DFT results

Formula, Space group, System, Functional, Remark, Result
"amorphous Si3N4 film surface with NH2 and NH site densities of 4.3 and 4.3 nm⁻², respectively", -, "reaction C3H7Cl2Si* + H2 → C3H8Cl2Si + H* at a full inhibitor layer of trichloro(propyl)silane (bound by Si(nPr)Cl3 + H* → SiC3H7Cl2* + HCl; 2.6 per nm²), in-plane cell area 1.16 nm², pressure of the gas 10 Pa", transition-state theory on r2SCAN+rVV10, this method missed its lab check on layers' densities and losses; a higher saddle may lie on the way; its edge-sharing tetrahedra may be unusually reactive; one patch of a glass that a learned potential made; the slab has a lower form, Arrhenius activation energy of the reaction from the adsorbed state (250 °C) 2.00 eV; log10 of the prefactor of the reaction from the adsorbed state in s⁻¹ (250 °C) 10.0; log10 of the rate constant of the reaction from the adsorbed state in s⁻¹ (250 °C) -9.2; log10 of the reverse rate constant in s⁻¹ (250 °C) -0.5; log10 of the reaction probability per collision (250 °C) -22.3
parallel bilayer of H-MoTe2 in AbA AbA stacking, -, "biaxial strain of +1%, stacking sequence read from the bottom up, capital letters denote anions", optB86b-vdW, not checked against measurements; sensitive to the choice of valence shells, energy relative to AbA BcB stacking 94.78 meV per unit cell; interlayer spacing between the facing atomic planes 4.170 Å
wurtzite OZn, "P63mc, no. 186", "N_i migration, path: the lowest for long-range travel, charge +1", HSE06, a rival form or path lies close; the supercell may bias an open shell's anisotropy; not checked against measurements, lowest principal value of the saddle's elastic dipole less the ground state's orientation average (positive if it expands the crystal) -6.0 eV; middle principal value of the saddle's elastic dipole less the ground state's orientation average (positive if it expands the crystal) -2.8 eV; highest principal value of the saddle's elastic dipole less the ground state's orientation average (positive if it expands the crystal) -1.5 eV
LiF(100), -, "reaction Li* + F* + Ga(NMe2)3(g) → Li vacancy + Li(NMe2)(g) + GaF(NMe2)2(g) at a top Li atom (originally bonded to 5 F), 1.18 nm² cell", r2SCAN+rVV10, this method missed its lab check on which materials etch, overall reaction energy per atom removed 5.16 eV
"Ru (0001), bare", -, "reaction HfCl4 → HfCl3* + Cl* at a full inhibitor layer of pivalic acid (bound by tBuCOOH → C5H9O2* + ½ H2; 3.8 per nm²), in-plane cell area 1.57 nm², pressure of the gas 10 Pa", transition-state theory on r2SCAN+rVV10, "not checked against measurements; from a constrained structure, not a true saddle; the top may be a constrained point on the way into the layer; with estimated vibrations", "log10 of the net rate per site in s⁻¹, ignoring competing reactions (150 °C) 2.0; log10 of the net rate per site in s⁻¹, ignoring competing reactions (250 °C) 1.5; log10 of the net rate per site in s⁻¹, ignoring competing reactions (350 °C) 0.8"
C, "Fd-3m, no. 227", "1/6[11-2](111) slip, glide set, 2% biaxial compressive strain in the slip plane", LDA on r2SCAN geometries, not checked against measurements, unstable stacking fault energy (relaxed only along the normal) 6422 mJ/m²; fault energy after the whole slip (relaxed only along the normal) 149 mJ/m²
"O_i defect in amorphous In-Ga oxide, cation ratio In:Ga = 1:5", -, "site hosting a peroxo group at defect charge 0, one O having Ga neighbors at 1.95 and 1.98 Å, its partner Ga at 1.92 Å and In at 2.58 Å", r2SCAN, "a learned potential made the glass; not checked against measurements, and a related check on crystals missed; one site in one model", transition level above valence band (0/-2) 0.67 eV
c-Si, -, "B_Si-Va_Si, charge -1, spin 1, about C3v symmetry, nucleus: Si with 4 Si at 2.36 to 2.37 Å, 2.37 Å from the atom with the most spin, mean of 6 alike", HSE06, the isotropic part lacks core polarization, principal ²⁹Si hyperfine value (smallest in size) -8.23 MHz; principal ²⁹Si hyperfine value (middle in size) -9.11 MHz; principal ²⁹Si hyperfine value (largest in size) -15.4 MHz
the gas-phase reaction WF4Cl2 → WF3Cl2 + F, -, -, PBE0-D3(BJ), -, bond dissociation enthalpy at 298 K 416.5 kJ/mol; reaction entropy at 298 K and 1 bar 166 J/(mol K)
reaction Al(Me-amd)(C2H5)* → Al(Me-amd)* + C2H5* on Al-terminated RuAl(100), -, "Me-amd: N,N'-dimethylacetamidinate", rev-vdW-DF2, -, Al-C distance in the transition state (breaking bond) 3.62 Å; magnitude of the transition state's imaginary frequency (rigid slab) 187 cm-1; net Bader charge on the adsorbate in the transition state -1.18 e; zero-point correction to the forward barrier -0.05 eV
OH-terminated amorphous SiO2 (4.1 OH nm⁻²), -, "band of the O-H stretch of hydrogen-bonded OH bonded to Si (the higher in wavenumber of 2 such; one mode per cell) at the reacting site before the step O-H* + O-SiH3* → (O)2SiH2* + H2 (earlier: SiH3(NiPr2) binds at O-H and loses NiPr2 as HNiPr2), cell area 1.5 nm²", r2SCAN+rVV10, "such values missed their lab check in r2SCAN+rVV10; one small patch, and a learned potential made the glass", harmonic wavenumber 3684 cm-1; harmonic wavenumber with D in place of H 2682 cm-1
unsupported (011) nanosheet comprising 8 cationic layers of orthorhombic Pca21-Hf0.5Zr0.5O2, -, "polar c axis, layer-by-layer Hf/Zr ordering, coverage of 4 H2O on each face with 1 H⁺ relocated from the positive to the negative face, both per 37 Å²", r2SCAN+rVV10, not checked against measurements, effective coordination number in cation layer 1 (counted from the polarization's positive face) 6.4; effective coordination number in cation layer 2 (counted from the polarization's positive face) 6.9; effective coordination number in cation layer 3 (counted from the polarization's positive face) 6.8; effective coordination number in cation layer 4 (counted from the polarization's positive face) 6.8; effective coordination number in cation layer 5 (counted from the polarization's positive face) 6.8; effective coordination number in cation layer 6 (counted from the polarization's positive face) 6.7
an antiparallel bilayer of WSi2N4 on MoSi2N4 sliding from AbBcBbA BaAcAaB to AbBcBbA CbBaBbC stacking, -, "sites lettered from the bottom, anions in capitals, strained to a common lattice", HSE06-D3(BJ) on r2SCAN+rVV10 geometries, not checked against measurements, change in the electrostatic potential step (vacuum above minus below) 0.3 mV; switchable 2D polarization (half the magnitude of the change in the vertical dipole per area) 0.001 pC/m
the reaction 2 NiCp2(g) + SiH3N(CH3)2(g) → Ni2Si(s) + 4 CpH(g) + CH3NCH2(g), -, -, RPBE//rev-vdW-DF2, "this method missed its lab check, putting depositions too far uphill", electronic reaction energy -2.27 eV; reaction free energy with each gas at 1 bar (200 °C) -3.62 eV; reaction free energy with each gas at 1 bar (300 °C) -3.91 eV; reaction free energy with each gas at 1 bar (400 °C) -4.19 eV
Au, "Fm-3m, no. 225", "suspended 1.32 nm diameter [100]-oriented nanowire, temperature 300 K, axial current flow, 32 atoms in the 1D unit cell", r2SCAN, not checked against measurements, ballistic conductance 13.7 G₀; ballistic conductance per cross-sectional area 0.778 ×10¹⁵ S/m²; ratio to the bulk's ballistic conductance per area 0.897; ratio to the bulk's conductivity (at the same constant relaxation time) 0.698
reaction Rh(EtCp)(CO)* → Rh(EtCp)* + CO* on Rh(111), -, -, optB88-vdW//rev-vdW-DF2, this method puts whole depositions too far uphill, reaction energy (each species adsorbed separately) -0.01 eV
anatase TiO2:Si (1 Si_Ti per 8 f.u.), -, "(101) epilayer with 0% biaxial strain, sp. gr. P-42m", r2SCAN+rVV10, not checked against measurements, share of O in the valence band edge 0.95; share of Ti in the valence band edge 0.05; share of Ti in the conduction band edge 0.98
a-InGaZnO4 obtained at a quenching rate of 270 K ps⁻¹, -, "In atom (bonded to 5 O; 3.26 Å from the defect) at interstitial H (charge +1; as a hydroxyl; nearest metals Ga at 2.4 Å, Zn at 2.4 Å, Zn at 2.6 Å, Zn at 2.9 Å and Zn at 3.2 Å)", LAK on r2SCAN geometries, "such values missed their lab check, which had only other elements; a learned potential made the glass", quadrupole coupling C_Q of ¹¹⁵In -148 MHz
(CH3)3CN ligand transfer from adsorbed Mo((CH3)3CN)(N(CH3)2) to the Mo(111) surface leaving adsorbed Mo(N(CH3)2), -, -, r2SCAN+rVV10//rev-vdW-DF2, the same calculation in rev-vdW-DF2 missed its lab check, activation barrier from the adsorbed reactant 1.34 eV
SiTa2, "I4/mcm, no. 140", Ta_i center, r2SCAN + transition-state theory with r2SCAN vibrations, this method missed its lab check on diffusion in compounds; its lowest form is Ta on Si's site plus Si interstitial, log10 of the defect's own diffusion coefficient in cm²/s at 300 °C (in the basal plane) -14.9
gas-phase dissociative electron attachment e⁻ + Ru(allyl)2(CO) → Ru(allyl)(CO)⁻ + allyl, -, -, B2GP-PLYP-D3(BJ)//ωB97X-D3(BJ), not checked against measurements; a ground state's spin is unsure, thermochemical threshold energy at 0 K 1.69 eV
a-HfO2 with a surface OH coverage of 6.7 per nm², -, "reaction O-H* + HfCp(NMe2)3 → O-Hf(C5H5)(NMe2)2* + HNMe2 (HfCp(NMe2)3 = (cyclopentadienyl)tris(dimethylamido)hafnium) at a full inhibitor layer of benzenethiol (bound by PhSH + OH* → C6H5S* + H2O; 4.2 per nm²), less one molecule per cell,, 1.19 nm² supercell", HSE06-D3(BJ)//r2SCAN+rVV10, "not checked against measurements; a surface atom is drawn up, over an unknown barrier; one patch of a glass that a learned potential made", reaction energy (from the separated reactants to the adsorbed products) -0.85 eV; reaction energy (from the separated reactants to the separated products) -0.45 eV
ZrO2 with the monoclinic P21/c structure and 12.5% cationic substitution by Ti, -, "in-plane lattice fixed to the polar phase's (001) plane at 0% biaxial strain, most stable orientation of this phase, one Zr28Ti4O64 special quasirandom structure", r2SCAN+rVV10, -, mean Born effective charge of Ti 5.19 e; mean Born effective charge of Zr 5.35 e; mean Born effective charge of O -2.66 e
B2 AlNi, "Pm-3m, no. 221", Ga_Al center, PBEsol, not checked against measurements, relaxation volume 0.2 Å³; slope of the formation energy with tensile biaxial strain in the (001) plane -2 meV/%; slope of the formation energy with tensile strain under uniaxial stress along [100] 0 meV/%
Ge(110) covered with hydrogen except at the reacting site, -, "band of the antisymmetric Ge-H stretch of GeH3 bonded to Ge (2 modes per cell) at the reacting site after the step GeH4(g) → GeH3* + H* (at two bonded surface atoms (bare Ge and bare Ge)), cell area 1.4 nm²", r2SCAN+rVV10, the product may have lower forms, mean length of the stretching bonds 1.529 Å; Cartesian force constant between the bond's two atoms (along the bond) 15.8 eV/Å²
Cl_O in amorphous In-Ga-Zn-O (In:Ga:Zn = 2:1:1), -, site-averaged, r2SCAN, "a learned potential made the glass; not checked against measurements; some of its traps are shallow in r2SCAN, and may ionise in a larger cell", transition level below conduction band (+1/-1) -0.81 eV
corundum (Al2O3), -, "H_i center, charge 0, spin 1/2, about S6 symmetry, nucleus: H with 2 Al at 1.93 Å and 6 O at 2.03 Å, part of the defect and with the most spin", DD-PBE0 on HSE06 geometries, this charge is never the stable one, isotropic ¹H hyperfine coupling a 1440 MHz; axial ¹H hyperfine coupling b (A∥ = a + 2b) 8.32 MHz; net spin on the atom (in its Voronoi cell) 0.669 electrons
the reaction Si2Cl6* → 2 SiCl3* on Si-terminated C54-TiSi2(111), -, -, harmonic transition-state theory on RPBE//rev-vdW-DF2, "only an estimate, as no saddle converged; the reactant is unbound in this method, so this means little", log10 of the forward rate constant in s⁻¹ (200 °C) -2.7; log10 of the forward rate constant in s⁻¹ (300 °C) 0.1; log10 of the forward rate constant in s⁻¹ (400 °C) 2.1
AsIn, "F-43m, no. 216", "substitutional N on the As site at the (111) intrinsic stacking fault, charge q = 0, vs. the same site in the bulk crystal", r2SCAN (VASP), not checked against measurements, "site energy (0.4 Å from the fault's middle towards the anion face, in hexagonal stacking) 0.003 eV; site energy (3.1 Å from the fault's middle towards the cation face, in hexagonal stacking) -0.001 eV; site energy (4.0 Å from the fault's middle towards the anion face, in cubic stacking) 0.005 eV; site energy (11.1 Å from the fault's middle towards the anion face, in cubic stacking) 0.001 eV"
"gallium zinc oxide (amorphous, 5 Ga per 1 Zn)", -, "Ga atom (neighbours O at 1.83, 1.87 and 1.89 Å; nearest metal Ga at 2.63 Å; 1.85 Å from the defect) with the most spin in its sphere at an O vacancy holding one H (charge 0; as H on metal; the missing O was bonded to 3 Ga; nearest metals Ga at 1.7 Å, Ga at 1.9 Å, Ga at 2.1 Å, Ga at 3.4 Å and Ga at 3.5 Å)", r2SCAN, a learned potential made the glass; it may ionize in a larger cell; this form is never the stable one in HSE06, net s spin on the atom (in its PAW sphere) 0.083 electrons; net p spin on the atom (in its PAW sphere) 0.067 electrons; net d spin on the atom (in its PAW sphere) 0.010 electrons
"H-terminated Si(001)-(2×1) apart from the reaction site, with one subsurface P atom directly below the reaction site", -, "reaction Cl* + H* → HCl(g) (recombinative desorption) at the two atoms of one dimer (Si-Cl and Si-H), 2.36 nm² surface cell", rev-vdW-DF2//r2SCAN+rVV10, not checked against measurements, "reaction energy (to the separated products) 1.99 eV; reaction energy (to the adsorbed products, before desorption) 1.82 eV; desorption energy of the gaseous product 0.17 eV"
free-standing rock-salt (Fm-3m) MgO(110) slab with 16 cation layers, -, uncovered surfaces, one-shot HSE06 on r2SCAN+rVV10 orbitals and geometries, not checked against measurements; the k-mesh can miss a band edge, ionisation energy (mean of both faces) 5.70 eV; electron affinity (mean of both faces) 2.10 eV; calculated band gap (counting any surface states) 3.60 eV